## ordered In0.6Ga0.2Al0.2As(11-20) surface (R3m), film thickness 4.2 Å
PBE results
remark: doubtful: it includes the strain energy of another functional's geometry
E_surf: 0.41 J/m^2

## rock-salt ScN (Fm-3m), (001) surface, 6.8 Å film
WC results
E_surf: 1.36 J/m^2

## Ti (P6/mmm), (0001) surface, 10.4 Å film
PBE results
E_surf: 2.46 J/m^2
experimental value: Ti (P63/mmc): mean surface energy = 1.7 J/m²

## InGaAsSb (R3m), (11-20) surface, 6.6 Å film
PET-MAD-S 1.6 (machine-learned potential) results
E_surf: 0.59 J/m^2

## MgCuAl2 (Cmcm), (010) surface, 4.6 Å film
PBE+D3 results
E_surf: 1.35 J/m^2

## ordered Ta0.25Nb0.75O2(010) surface (Cmmm), film thickness 10.5 Å
PBE results
E_surf: 0.87 J/m^2

## HfNb2Zr3C3N3(10-10) surface (P31m), film thickness 9.5 Å
r2SCAN results
remark: doubtful: it includes the strain energy of another functional's geometry
E_surf: 2.97 J/m^2

## Ta2O5(010) surface (Cmmm), film thickness 6.5 Å
PBE results
remark: doubtful: it includes the strain energy of another functional's geometry
E_surf: 0.64 J/m^2

## Al2NP(11-20) surface (P3m1), film thickness 5.2 Å
PBEsol results
E_surf: 0.81 J/m^2

## CoCuSi4(11-20) surface (R-3m), film thickness 3.8 Å
PBEsol results
E_surf: 1.42 J/m^2

## IrSbTe(100) surface (Pca21), film thickness 16.0 Å
PBE results
remark: doubtful: it includes the strain energy of another functional's geometry
E_surf: 0.99 J/m^2

## PtSeTe(11-20) surface (P3m1), film thickness 3.9 Å
PET-OMat-S (machine-learned potential) results
E_surf: 0.48 J/m^2

## Ca2NF(11-20) surface (R-3m), film thickness 7.1 Å
PBE results
E_surf: 1.10 J/m^2

## α-quartz SiO2 (P3121), (0001) surface, 9.2 Å film
PBEsol results
remark: doubtful: it includes the strain energy of another functional's geometry
E_surf: 2.36 J/m^2
experimental value: SiO2 (quartz, P3121): mean surface energy = 0.78 J/m² (powder)

## In2AlN3 (Imm2), (010) surface, 5.1 Å film
revTPSS results
remark: doubtful: it includes the strain energy of another functional's geometry
E_surf: 1.68 J/m^2

## cubic GaSb(110) surface, film thickness 4.4 Å
PBE results
E_surf: 0.36 J/m^2

## CsAgCl2(001) surface (Cmcm), film thickness 11.6 Å
RPBE+D3(BJ) results
remark: doubtful: it includes the strain energy of another functional's geometry
E_surf: 0.47 J/m^2

## AgCu2AuSn2(100) surface (I4mm), film thickness 8.2 Å
PBE+D3(BJ) results
remark: doubtful: it includes the strain energy of another functional's geometry
E_surf: 1.32 J/m^2

## ScAl5N6(010) surface (C2/m), film thickness 13.2 Å
vdW-DF-cx results
remark: doubtful: it includes the strain energy of another functional's geometry
E_surf: 3.81 J/m^2

## SnSiO4 (Cmmm), (010) surface, 6.4 Å film
SevenNet-0 (machine-learned potential) results
E_surf: 0.89 J/m^2

## AuCuSnBi(11-20) surface (P3m1), film thickness 4.4 Å
r2SCAN results
remark: doubtful: it includes the strain energy of another functional's geometry
E_surf: 0.50 J/m^2

## body-centered cubic Nb(111) surface, film thickness 5.6 Å
PBEsol results
remark: doubtful: it includes the strain energy of another functional's geometry
E_surf: 2.63 J/m^2
experimental value: Nb (Im-3m): mean surface energy = 2.1 J/m² (high temperature, near melting point)

## MgHg2S2Se (P3m1), (11-20) surface, 6.4 Å film
PBE results
E_surf: 0.28 J/m^2

## Cd2HgS2Te(11-20) surface (P3m1), film thickness 6.4 Å
PBEsol results
E_surf: 0.29 J/m^2

## TeO3 (R-3c), (11-20) surface, 10.1 Å film
MACE-MPA-0 (machine-learned potential) results
E_surf: 0.87 J/m^2

## Pd3Ag (I4/mmm), (100) surface, 5.8 Å film
EAM (force field) results
E_surf: 1.43 J/m^2

## ordered Ga0.4Al0.6P0.6As0.4(11-20) surface (R3m), film thickness 5.9 Å
PBE results
E_surf: 0.79 J/m^2

## Co3NiCu(010) surface (Imm2), film thickness 5.3 Å
EAM (force field) results
E_surf: 1.93 J/m^2

## rock salt NaBr(110) surface (Fm-3m), film thickness 10.5 Å
PBE results
remark: doubtful: it includes the strain energy of another functional's geometry
E_surf: 0.26 J/m^2
experimental value: NaBr (Fm-3m): surface energy = 0.178 J/m² ((001) face, extrapolated to 0 K, cleavage or contact angle)

## ordered Zr0.5Ti0.5GeSi(100) surface (C2), film thickness 6.6 Å
PBEsol results
E_surf: 1.73 J/m^2

## PtNiCuAl2(11-20) surface (P3m1), film thickness 4.1 Å
PBE results
remark: doubtful: it includes the strain energy of another functional's geometry
E_surf: 1.55 J/m^2

## NiAg3 (Pm-3m), (111) surface, 4.5 Å film
PET-OMAD-S (machine-learned potential) results
E_surf: 1.16 J/m^2